a freestanding Ga2O3 membrane with (100) faces and 6 cation layers, taken from the β polymorph (C2/m) (indexed on a 12.2 × 3.0 × 5.8 Å cell, 2×1 cell, bare, doped with 1 Mg for Ga and 1 interstitial H per 35 Å² cell, dopants in the outermost cation layer) was studied in LDA on r2SCAN+rVV10 geometries (remark: not checked against measurements), where its solution energy (taking up rock-salt MgO and H2O and giving off β-Ga2O3) equals -0.589 eV per Mg and its Δ(E_vac,near − E_vac,far) on doping (faces near to and far from the dopants) equals -1.15 eV. an unsupported w-ZnO(0001) film (P6_3mc, 7 cation layers) (2 × 2, OH⁻ and H⁺ adsorbed on the positive and negative faces respectively, 2 of each per cell, 1 Mg for Zn per 36 Å² cell in the middle layers) was studied in r2SCAN on r2SCAN+rVV10 geometries (remark: not checked against measurements), where its solution energy (taking up rock-salt MgO and giving off wurtzite ZnO) equals 0.195 eV per Mg.